rhombohedral BiAlO₃ (R3c), +4.5% shear strain between [1-100] and [11-20] by LDA => strain energy per atom 6.803 meV/atom, stress in shear 4.474 GPa
Mg₆SeTe₅ (R3), +3% biaxial strain in the (10-10) plane by HSE06 => volume per atom 33 A^3/atom
2H-YCuO2 (P63/mmc) by r2SCAN => static k value 10
NaNiCl₃ (R3̄) by HISS => computed Eg 5.4 eV
MoCo (P4/mmm), +2% biaxial strain in the (001) plane by TPSS => near-Fermi-level density of states (DOS, window half-width ≈ 0.2 eV) 0.747 states/eV per atom, mean Fermi velocity ⟨vF⟩ 4.578 10⁵ m/s, strain energy per atom 14.43 meV/atom, mean biaxial stress (tension positive) 8.968 GPa
PtHgF₆ (R3̄) by r2SCAN+rVV10 => volume per atom 14 A^3/atom
scheelite-type BaMoO₄ by r2SCAN => static k value 9; vs experiment: static permittivity = 9.3 (ceramic, microwave frequency)
Ta₃Nb₃As₃Sb₂P (C2), -2.25% biaxial strain in the (001) plane by LDA => volume per atom 17 A^3/atom
MgCdZn₂O₄ (Cmmm), +0.75% shear strain between [010] and [001] by vdW-DF2 => strain energy per atom -0.118 meV/atom, stress in shear -0.138 GPa
CsRb2BiF6 (R3) by CAM-B3LYP => computed Eg 9.2 eV
In₃GaSbAs₃ (R3m) by optB86b-vdW (remark: doubtful: it includes the strain energy of another functional's geometry) => E_f -0.2 eV/atom
Li₂In₂S₃Se (C2) by HSE06+BSE => refractive index at λ = 589 nm from the Bethe–Salpeter equation 2.582
FeNi₂Te₄ (C2/m) by SevenNet-0 (machine-learned potential) => lowest ω_opt(Γ) (< 0 if imaginary) 43.76 cm^-1
Bi2Te2O7 (C2/m) by optB86b-vdW => computed direct band gap 2.774 eV
NaLiBe2As2 (P-3m1) by PBEsol => calculated density 3.279 g cm⁻³, avg. NN distance rNN 2.441 Å, cell length a 3.787 Å, c 8.067 Å, average distance from the As site to its 3 nearest neighbors 2.188 Å
Mg₄Pt₃AuGa₂ (C2), +3% biaxial strain in the (001) plane, other dimensions held by PBEsol (remark: without LO-TO splitting) => highest Γ-point phonon frequency 262 cm^-1
Rb₂Au₂HfS₄ (C222) by HLE17 => computed direct band gap 2.347 eV
TaV₃Pd₄ (I4mm) by r2SCAN => volume per atom 15 A^3/atom
MgTiRuIr (Imm2) by HSE06 => near-Fermi-level density of states (DOS, window half-width ≈ 0.4 eV) 0.470 states/eV per atom
BaScAs (P4/nmm) by HSE06 => computed Eg 0.0 eV
Pd₃PtSn₄ (Pm) by PBEsol => near-Fermi-level density of states (DOS, window half-width ≈ 0.2 eV) 0.245 states/eV per atom
TaMoW₆ (P4/mmm) by r2SCAN => calculated density 17.81 g cm⁻³, avg. NN distance rNN 2.749 Å, cell length a 4.498 Å, c 6.357 Å, average distance from the Mo site to its 8 nearest neighbors 2.744 Å
Pt₄AlGa₃Ge₄ (P4̄3m), -2% uniaxial strain along [001] by PBEsol => lowest ω_opt(Γ) (< 0 if imaginary) 80.80 cm^-1
TiP₄ (C2/m) by PET-OMat-S (machine-learned potential) => E_f -0.4 eV/atom